Calculated properties

reaction Sc(acac)3* → Sc(acac)2* + acac* on Al/Sc-terminated Al3Sc(111) precovered with 1.5 acac per nm², 2.03 nm² cell, acac: acetylacetonate by harmonic transition-state theory on RPBE//rev-vdW-DF2 (remark: the saddle has no imaginary mode on a rigid slab; DFT didn't follow the whole path; may be too fast, as any rise to the separated fragments isn't counted; the reactant is unbound in this method, so this means little) → log10 kf(200 °C) in s⁻¹ 7.5, log10 kf(300 °C) in s⁻¹ 8.5, log10 kf(400 °C) in s⁻¹ 9.1
short-circuited metal-insulator-metal stack (metal: Al(111), insulator: wurtzite AlN(0001)), 8 cation planes thick, fcc Al strained to fit the film, abrupt single-domain model, polarized from bottom to top, with one N vacancy in the layer of cation plane 7 from the bottom, one per 58 Å², neutral cell by LDA on r2SCAN+rVV10 geometries (remark: not checked against measurements; an electrode reconstructed) → energy of vacancy formation (uncorrected, N2 reservoir at 0 K) 5.41 eV
trigonal Ta2C (P-3m1), vacancy-mediated chromium diffusion, on Ta's site, paired with a vacancy of Ta by PBEsol on r2SCAN geometries (remark: the same calculation in r2SCAN missed its lab check) → extrinsic diffusion activation energy (fixed vacancy concentration) 3.03 eV
rutile (TiO2), gallium-vacancy pair (Ga_Ti–Va_O), charge 0, spin 1/2, about C1 symmetry, nucleus: Ga with 5 O at 1.83 to 1.95 Å, part of the defect, 7.3 Å from the atom with the most spin by r2SCAN on HSE06 geometries (remark: the defect's images may have set the spin's place) → ⁶⁹Ga quadrupolar coupling constant CQ 14.0 MHz, spin density integrated over the atom's Voronoi cell 0.000 electrons
MgZn3Se4 (P-43m), As on Zn's site, an ordered alloy by DD-RSH-CAM (remark: a charge may not be stable) → ε(3+/2+) − Ev 0.27 eV, Ec − ε(3+/2+) 3.10 eV, ε(-/2-) − Ev 3.34 eV, Ec − ε(-/2-) 0.03 eV
m-ZrO2, chlorine-scandium pair (Cl_O–Sc_Zr), charge -1, spin 1/2, on the O site with 3 Zr at a mean 2.09 Å, about C1 symmetry, nucleus: Zr with 7 O at 2.05 to 2.30 Å, 3.29 Å from the atom with the most spin by HSE06 → spin density integrated over the atom's Voronoi cell 0.026 electrons, s contribution to the site's PAW-sphere spin magnetisation 0.002 electrons, d contribution to the site's PAW-sphere spin magnetisation 0.017 electrons
amorphous In-Ga-Zn oxide (In:Ga:Zn = 2:1:1), O atom (bonded to 2 In and 1 Ga; 3.75 Å from the defect) at an O vacancy holding one H (charge -1; as H on metal; the missing O was bonded to 2 In and 1 Ga; nearest metals In at 2.0 Å, In at 2.1 Å, Ga at 2.1 Å, Zn at 2.7 Å and Zn at 3.2 Å) by r2SCAN (remark: not checked against measurements; a learned potential made the glass; it may ionize in a larger cell; metals trap two of the electrons, and in HSE06 such forms are almost never as stable as charge +1; without the cell's charged background, about 0.2 eV higher per unit of positive charge; with the core hole its sign may differ) → initial-state oxygen 1s core-electron binding energy minus its mean value in the film without defects 0.25 eV, O 1s BE shift (initial state only, same atom, defective minus pristine) 0.09 eV
zinc-blende BN, copper at the boron position, charge +1, spin 3/2, about Td symmetry, nucleus: N with 4 B at 1.55 to 1.57 Å, 3.97 Å from the atom with the most spin, mean of 12 alike by r2SCAN on HSE06 geometries (remark: in a test radical the isotropic part was over 25% off the all-electron value) → isotropic hyperfine parameter A_iso of ¹⁴N 1.90 MHz, ¹⁴N anisotropic hyperfine constant b (A∥ = a + 2b) 0.84 MHz
ligand-exchange pathway from SiH2ClCH2CH3 + Zn(C2H5)2 to SiH2(CH2CH3)2 + Zn(C2H5)Cl in the gas phase by ωB97X-D3(BJ) → length of the newly formed Si–C bond in the first product 1.88 Å, Mayer's bond order for the new silicon-carbon bond in the first-listed product 1.06, Hirshfeld charge of Si in the first product 0.32 e, d(Zn–Cl) of the new bond in the second product 2.11 Å, Mayer bond order (MBO) of the newly formed Zn–Cl bond in the second product 1.02, Zn Hirshfeld charge (product 2) 0.50 e
gaseous AlMe3(thf), name: trimethyl(tetrahydrofuran)aluminium by binary-encounter-Bethe (BEB) theory on G0W0 levels//ωB97X-D3(BJ) (remark: not checked against measurements) → total electron-impact ionization cross section Q_ion(70 eV) 25.9 Å², total electron-impact ionization cross section Q_ion(100 eV) 25.0 Å², total electron-impact ionization cross section Q_ion(200 eV) 19.6 Å², total electron-impact ionization cross section Q_ion(500 eV) 11.3 Å², total electron-impact ionization cross section Q_ion(1000 eV) 6.85 Å²
Ga-Zn-O in the amorphous phase (Ga:Zn at. ratio 1:1), O atom (bonded to 1 Ga and 2 Zn at 1.82 to 1.97 Å), defect-free, quenched sample 8 by r2SCAN (remark: such values missed their lab check; a learned potential made the glass) → nuclear quadrupole coupling constant C_Q of ¹⁷O 5.25 MHz, asymmetry parameter η of the electric field gradient tensor 0.32
4H-SiC (P6_3mc), gallium-silicon pair (Ga_Si–Si_C), in its lowest form at each charge by HSE06 (remark: the pair may not be bound; not checked against measurements) → algebraically smallest eigenvalue of Pij, the elastic dipole tensor, in the -1 charge state with EF at the valence-band edge (positive if the crystal expands) 25.1 eV, intermediate principal component of the defect elastic dipole in charge state -1, Fermi energy at the valence-band maximum, positive for a defect that expands the host 27.4 eV, maximum eigenvalue of the elastic dipole tensor Pij for q = -1 and EF = E_VBM (positive = expansive) 31.7 eV
wurtzite ZnO alloyed with Na and B at 8.33% and 8.33% of the cation sites, respectively, stress-free, one quasi-random Zn40Na4B4O48 cell, single domain by r2SCAN (remark: not checked against measurements) → piezoelectric constant e33 1.40 C/m2, piezoelectric constant e31 -0.46 C/m2, piezoelectric constant e15 -0.44 C/m2, substrate-clamped piezoelectric coefficient (e31,f) -1.18 C/m2
one copper adatom on a 1×1 commensurate molybdenum overlayer two atomic layers thick on Ru(0001) by PBEsol (remark: the same calculation in r2SCAN+rVV10 missed its lab check on metal adatoms; the adatom is partly embedded, or the surface buckles under it; probably depends on the cell's size; the added element's arrangement is assumed) → adatom adsorption energy, E_ads = E(slab+atom) − E(slab) − E(atom) -3.758 eV
extra nickel atom in H-free silicon oxycarbide glass containing 9% C, charge -1, Fermi level at mid-gap, mean over cells' lowest sites by DD-PBE0 on r2SCAN geometries (remark: not checked against measurements; the glass is a bond-switching model) → incorporation energy relative to an isolated Ni atom -0.33 eV
rearranged form of amorphous SiO2 with free OH, then modified (added HCl: 0.7 per nm²), recoil ejection of Cl from the surface, kick along the outward normal to the Cl atom, which has 1 Cl-Si bond to the surface and lies 0.33 Å below the highest atom, 1.45 nm² cell at 0 K by r2SCAN (remark: a learned potential made the glass) → interatomic distance in the Cl–Si bond to the surface before momentum transfer 2.02 Å, net atomic charge from Bader analysis of the Cl atom about to be kicked -0.75 e, avg. Bader charge (bonded Si neighbors, pre-kick) 3.15 e
crystalline ScF3 (Pm-3m), etch reaction ScF3(s) + 2 CF3COOH(g) → ScF(CF3COO)2(g) + 2 HF(g) by RPBE//r2SCAN+rVV10 (remark: only r2SCAN+rVV10 has a lab check's verdict) → overall reaction energy per removed atom 2.38 eV
*IrCl3 → *IrCl2 + *Cl on Ir(111) predosed with boron to 21.3 atoms nm⁻², 1.03 nm² cell by rev-vdW-DF2 (remark: this method missed its lab check on clean surfaces' barriers; the barrier may be too high, as the path starts above the reactants' lowest state; the saddle has no imaginary mode on a rigid slab; the surface itself rearranges; the search may have missed a lower arrangement of the layer) → transition-state energy referenced to the vapour-phase reactant -5.33 eV
OH-covered a-InGaZnO4 with 6.9 OH nm⁻², reaction O-H* + Si2Cl6 → O-Si(SiCl3)Cl2* + HCl (first ligand exchange; SiCl3 = trichlorosilyl), 1.16 nm² cell by transition-state theory on rev-vdW-DF2//r2SCAN+rVV10 (remark: r2SCAN+rVV10 missed its lab check on barriers; a barrierless path may exist; a higher saddle may lie on the way; a lower path may exist; one patch of a glass that a learned potential made) → log10 of the reaction rate per free site in s⁻¹ from the gas at 1 Torr and 100 °C 3.9, log10 of the reaction rate per free site in s⁻¹ from the gas at 1 Torr and 200 °C 3.0, log10 of the reaction rate per free site in s⁻¹ from the gas at 1 Torr and 300 °C 2.4, log10 of the reaction rate per free site in s⁻¹ from the gas at 1 Torr and 400 °C 2.0
InSb (F-43m) with S on 6.25% of the Sb sites (9.0×10²⁰ cm⁻³), periodic array of neutral dopants, at the undoped r2SCAN+rVV10 lattice, no spin-orbit coupling by r2SCAN (remark: not checked against measurements; the sampled k-points may miss some valleys) → Fermi level relative to the conduction band minimum of the undoped host at the same electron concentration with a jellium background 1.076 eV
an N dangling bond (backed by two Si) with S in place of the N near the interface of Si3N4 on the polar faces of GaN, 2.5 Å into the amorphous Si3N4 from interface 2, the N face, (000-1), of GaN against Si3N4 by TASK (remark: one site in one model; a metastable level in HSE06; the glass itself may hold the carrier; the same calculation in HSE06 missed its lab check) → Et − Ev (+2/+1), GaN 0.83 eV, Et − Ev (+1/0), GaN 0.91 eV
β-Si3N4(0001) with 6.0 × 10^14 cm⁻² NH2 and 6.0 × 10^14 cm⁻² NH, etch step (*N)2(*NH)Si(NH2) + HF(g) + HF(g) → (*N)(*NH)SiF(NH2) + *NH + HF(g) (HF breaking the Si-N back bond (to *N), with a second HF as the proton's relay), 1.50 nm² cell by HSE06-D3(BJ)//r2SCAN+rVV10 (remark: r2SCAN+rVV10 missed its lab check on barriers; a better way to the gas may need less; a higher saddle may lie on the way; the saddle covers only a later part of the step) → overall activation barrier including product desorption (maximum energy increase from any state to a subsequent one) 2.16 eV
rhombohedral BaTiO3 (R3m), sodium at the titanium position by HSE06 (remark: the host's gap is unsure) → ε(-/3-) − Ev 1.14 eV, Ec − ε(-/3-) 3.02 eV
AlSb (F-43m), N on Sb's site by HSE06 (remark: unreliable, as a larger cell changes the relaxation energy greatly) → relaxation energy E_rel (hole capture, initial charge -1) 0.08 eV